DFT results

| compound | system | theory | remark | electronic reaction energy [eV] | reaction free energy with each gas at 1 bar (200 °C) [eV] | reaction free energy with each gas at 1 bar (300 °C) [eV] | reaction free energy with each gas at 1 bar (400 °C) [eV] |
|---|---|---|---|---|---|---|---|
| the reaction Co(iPr-amd)2(g) + 24 N2O(g) → Co(s) + 12 CO2(g) + 4 HCN(g) + 15 H2(g) + 24 N2(g) | iPr-amd: N,N'-diisopropylacetamidinate | RPBE//rev-vdW-DF2 | this method missed its lab check, putting depositions too far uphill | -47.54 | -71.89 | -76.05 | -80.29 |
| reaction Cu(hfac)2(g) + 2 Al(CH3)3(g) → Cu(s) + 2 Al(hfac)(CH3)2(g) + 2 CH3(g) | hfac: hexafluoroacetylacetonate | RPBE//rev-vdW-DF2 | this method missed its lab check, putting depositions too far uphill | -1.02 | -1.70 | -1.82 | -1.94 |
| reaction W((CH3)3CN)2(N(CH3)2)2(g) + NH3(g) → W(s) + 5 HCN(g) + 7 CH4(g) | - | RPBE//rev-vdW-DF2 | this method missed its lab check, putting depositions too far uphill | 3.40 | -4.61 | -6.08 | -7.54 |
| Pt(CH3)2(CO)2(g) + 7 H2O2(g) → Pt(s) + 2 CO2(g) + 2 CO(g) + 10 H2O(g) | - | RPBE//rev-vdW-DF2 | this method missed its lab check, putting depositions too far uphill | -21.10 | -25.02 | -25.80 | -26.55 |